First-principles data

HSE06+D3 run on trigonal In7GaTe3Se5 in P3m1, #156, ε_biax = -1.5% in the (0001) plane finished: strain perpendicular to the (0001) plane = 0.999 %
DFT-HSE06 run on RuGaCl6 in R-3, +3% biaxial strain in the (0001) plane finished: strain perpendicular to the (0001) plane = -1.973 %
DFT-r2SCAN run on trigonal CaYZn2Ga2 in P-3m1, #164, ε_biax = +2% in the (0001) plane finished: strain perpendicular to the (0001) plane = -1.665 %
DFT-PBEsol run on trigonal Co3Pt2 in P-3m1, #164, ε_biax = -0.75% in the (0001) plane finished: strain perpendicular to the (0001) plane = 0.537 %
r2SCAN+rVV10 run on hexagonal Ta2MoS4Se2 in P-6m2, #187, ε_biax = -3% in the (0001) plane finished: strain perpendicular to the (0001) plane = 0.807 %
DFT-r2SCAN run on rhombohedral Sc5AlGaN7 in R3m, #160, ε_biax = -0.5% in the (0001) plane finished: strain perpendicular to the (0001) plane = 0.195 %
DFT-PBEsol run on LaYScAlO6 in R3, +0.8% biaxial strain in the (0001) plane finished: strain perpendicular to the (0001) plane = -0.544 %
DFT-r2SCAN run on rhombohedral In5Ga2PSb6 in R3m, #160, ε_biax = -1% in the (0001) plane finished: strain perpendicular to the (0001) plane = 0.556 %
DFT-r2SCAN run on ζ′-Au5Sn, ε_biax = -1.5% in the (0001) plane finished: strain perpendicular to the (0001) plane = 1.782 %
DFT-r2SCAN run on hexagonal Ti2SnN in P63/mmc, #194, ε_biax = +1% in the (0001) plane finished: strain perpendicular to the (0001) plane = -0.695 %
DFT-HSE06 run on Mg2AlBiO6 in R3, +1.6% biaxial strain in the (0001) plane finished: strain perpendicular to the (0001) plane = -1.036 %
HSE06+D3 run on trigonal In5Ga3Te4Se4 in P3m1, #156, ε_biax = -1% in the (0001) plane finished: strain perpendicular to the (0001) plane = 1.509 %
DFT-r2SCAN run on LaCuGe in P-6m2, +0.75% biaxial strain in the (0001) plane finished: strain perpendicular to the (0001) plane = -0.431 %
r2SCAN+D3(BJ) run on NbTe2 in P63/mmc, +1% biaxial strain in the (0001) plane finished: strain perpendicular to the (0001) plane = -0.765 %
DFT-r2SCAN run on hexagonal W3GaC2 in P63/mmc, #194, ε_biax = -0.8% in the (0001) plane finished: strain perpendicular to the (0001) plane = 0.743 %
DFT-r2SCAN run on trigonal Nb4V2Mo3 in P-3m1, #164, ε_biax = -2% in the (0001) plane finished: strain perpendicular to the (0001) plane = 3.314 %